Simulation summary

Q: What does GGA-PBEsol give for a (010) slab of CsO₃ (space group P2₁/c, #14) (9.0 Å film) (remark: doubtful: the cells may differ in a second way, such as a distortion that only some of them made, so their differences needn't come from the stated change)?
A: The γ_surf is 0.10 J/m².

Q: What does rev-vdW-DF2 give for a (110) slab of Ta₄Ru (space group I4/m, #87) (5.1 Å film)?
A: The work function φ is 4.36 eV.

Task: estimate the GGA-PBEsol result for Hf incorporated on the Yb sublattice (HfYb) in YbPdTl (space group P31m, #157) (1 in 9).
Answer: ΔE_sub 0.93 eV

Task: estimate the HSE06 result for a (001) slab of Sc₆Ru₅Sn (space group Immm, #71) (20.3 Å film) (remark: doubtful: it includes the strain energy of another functional's geometry).
Answer: γ_surf 2.37 J/m²

Q: What does optB86b-vdW give for P substituting for C (site 4 of 5) in NbWSi3C5 (space group P3m1) (1 in 20)?
A: The DOS within ~0.4 eV of EF is 0.347 states/eV per atom.

Task: estimate the HSE06 result for Ta incorporated on the Zr sublattice (TaZr) (site 2 of 2) in Y₄Zr₃O₁₂ (space group P1̄, #2) (1 in 6).
Answer: unit-cell edge length a 6.270 angstrom, b 6.352 angstrom, cell parameter along the c axis 6.553 angstrom, doped-site bond distance d_avg, averaged over the 6 nearest neighbours 2.079 angstrom and per-atom volume change ΔV/V0 -0.406 %

Q: What does rVV10 give for a free-standing 2D crystal of HfSnSSe₃ (space group Pm, #6) (2 layers)?
A: The cleavage energy is 0.37 J/m².

Q: What does HSE12s give for a (101̄0) slab of CaPtSn (space group P6̄2m, #189) (12.7 Å film)?
A: The DOS within ~0.2 eV of EF is 0.392 states/eV per atom.